Calculated properties

monoclinic SnGeTe2 in C2/m, monoclinic, C2/m order | DFT-PBEsol | energy difference ΔE with respect to the C2 ordered configuration 1.498 meV atom⁻¹
orthorhombic TaNbP2 in Imm2, orthorhombic | PET-MAD-S 1.6+D3(BJ) (machine-learned potential) | energy difference ΔE with respect to the C2 ordered configuration -0.326 meV atom⁻¹